Computed values

compound	symmetry	case	theory	calculated bandgap energy [eV]
VBr₂I	Ama2	↑↑↓↓ spin order	rev-vdW-DF2	0.0